When Ni_Cu in ZnCu3 in Pm-3m (substitution level 1/24) is calculated with BEEF-vdW (remark: doubtful: it includes the strain energy of another functional's geometry), the energy of substitution is -0.14 eV.
When Ni3Ag3Sn2 in R-3m is calculated with PBEsol, the atomic volume is 15.5 Å³ per atom.
When S_B (6-fold site) in Ru2B3 in P6_3/mmc (substitution level 1/24) is calculated with r2SCAN, the density of states within about 0.4 eV of the Fermi energy is 0.274 states/eV per atom.
We ran r2SCAN+rVV10 on a 2D sheet of TiPt3TeSe7 in Cm (number of layers: 1) (remark: doubtful) and found that its IP is 5.69 eV.
We ran PET-OMat-S (machine-learned potential) on In2ZnSe3S in Cm and found that its isotropic shear modulus μ (Hill approximation) is 19.34 GPa, its Young's modulus (Voigt–Reuss–Hill average) is 49.19 GPa, its maximum phonon frequency at Γ (simulation cell) is 283.3 cm^-1, its mixing energy relative to ZnIn2Se4 and ZnIn2S4 in the P-42m structure is 1.742 meV/atom, its Poisson's ratio (Voigt–Reuss–Hill average) is 0.272 and its longitudinal acoustic velocity (polycrystalline average) is 3.559 km s⁻¹.
When Zn4CuSc5 (101) in P4/mmm (film thickness 9.6 Å) is calculated with HSE06, the density of states within about 0.2 eV of the Fermi energy is 0.604 states/eV per atom.
When Zn_Ni (next to 4 Co and 8 Ni) in CuNi6Co in P4/mmm (substitution level 1/24) is calculated with N12, the density of states within about 0.4 eV of the Fermi energy is 1.309 states/eV per atom, the spin polarization near the Fermi level is -55.39 %, the total spin magnetic moment of the cell is 16.96 μB and the largest local magnetic moment (spin contribution) is 1.571 μB.
We ran PBEsol on Zn2Au2LaLi in C2/m and found that its compression modulus is 81 GPa.
We ran r2SCAN+rVV10 on the (110) surface of InGaBi2 in I-42d (9.2 Å film) and found that its electron affinity χ is 3.91 eV.
When Sn3GaCo2 in Fmm2 is calculated with PET-OMat-S (machine-learned potential), the Debye temperature (elastic) is 316.6 K.
We ran optB88-vdW on neutral V_Al (next to 8 Al, 1 Mo, 1 Ti and 2 W) in Al9MoWTi in Fmm2 (vs. pure elements, 36 atoms/cell) (remark: doubtful: it includes the strain energy of another functional's geometry) and found that its formation energy E_f is 0.58 eV.
We ran r2SCAN on La4In3 in R-3 and found that its ΔEf is -0.56 eV per atom.
We ran LDA on the (11-20) surface of wurtzite MgS in P63mc (10.1 Å film) and found that its IP is 6.67 eV.
When neutral V_Ga in GaIn2P2As in Cm (vs. pure elements, 36 atoms/cell) is calculated with r2SCAN, the formation energy E_f is 4.42 eV.
When GaMoO4F in P4/nmm is calculated with HSE06, the atomic volume is 13.2 Å³ per atom.
We ran MS0 on Ni2PtB in Cmcm and found that its density of states within about 0.2 eV of the Fermi energy is 0.562 states/eV per atom.
We ran r2SCAN on Sb_Ge in A15 V3Ge in Pm-3n (substitution level 1/8) and found that its lattice parameter a is 4.759 Å, its average of the 12 shortest interatomic distances from the doping site is 2.727 Å and its relative variation of the volume per atom is 1.462 %.
We ran N12 on Cu3La3Sb4 in I-43d and found that its theoretical maximum bandgap in the neighbourhood of the Fermi energy is 0.207 eV and its theoretical energy gap between occupied and unoccupied states is 0.207 eV.
We ran PET-OMAD-S (machine-learned potential) on neutral Ga_Au in SnGaAuZr in Pmmm (vs. pure elements, 32 atoms/cell) and found that its formation energy E_f is 0.29 eV.
When MgHgZn6SeSTe6 in Cm is calculated with HSE12 (remark: doubtful: it includes the strain energy of another functional's geometry), the mixing energy relative to Mg2Zn6SeSTe6 and Hg2Zn6SeSTe6 in the Cm structure is -2.614 meV/atom.
When Al7NiTi4 (001) in Immm (film thickness 12.0 Å) is calculated with PBEsol, the surface energy γ is 1.87 J m-2.
We ran r2SCAN on Cu substituting for Al in B20 PtAl in P213 (1 in 16) and found that its energy of substitution is 2.14 eV.
We ran LDA on neutral Al_Hf in AlCu2Hf in P6_3/mmc (vs. pure elements, 32 atoms/cell) (remark: doubtful: it includes the strain energy of another functional's geometry) and found that its formation energy E_f is 1.49 eV.
When Y2PoTe in P4/mmm is calculated with r2SCAN, the theoretical bandgap is 0.00 eV.
When Ru_Nb in 2H-NbS2 (substitution level 1/8) is calculated with r2SCAN-L (remark: doubtful: it includes the strain energy of another functional's geometry), the energy of substitution is 1.17 eV.
We ran PBEsol on Sc2YN3 in P4/nmm and found that its lowest optical phonon frequency at Γ (imaginary shown as negative) is 115.2 cm^-1.
When Fe2PtNi6 in C2/m is calculated with PBEsol+DMFT, the max. long-lived d moment (PM state) is 2.476 μB and the largest instantaneous d-shell magnetic moment is 2.724 μB.
We ran r2SCAN on Ge_Ga in GaRhMn2 in F-43m (substitution level 1/8) (remark: not the ground state) and found that its density of states within about 0.4 eV of the Fermi energy is 0.309 states/eV per atom, its spin polarization near the Fermi level is 30.67 %, its total spin magnetic moment of the cell is 65.02 μB and its largest local magnetic moment (spin contribution) is 4.011 μB.
We ran rev-vdW-DF2 on neutral V_Nb in Co5RuWNb in Pmm2 (vs. pure elements, 32 atoms/cell) (remark: doubtful: it includes the strain energy of another functional's geometry) and found that its formation energy E_f is 3.82 eV.
We ran AM05 on Mn_Cu in SnHgCu2Te4 in I-42m (substitution level 1/8) (remark: doubtful: the moment doesn't fit the electron count, so bands are partly filled on this k-mesh) and found that its total spin magnetic moment of the cell is 4.75 μB and its largest local magnetic moment (spin contribution) is 4.310 μB.
We ran SG4 on Cu5Ge (100) in C2/m (film thickness 15.3 Å) (remark: doubtful: it includes the strain energy of another functional's geometry) and found that its surface energy γ is 1.67 J m-2.
We ran mBEEF on Hf2ScN3 (10-10) in P-3m1 (film thickness 11.0 Å) and found that its work function is 4.24 eV.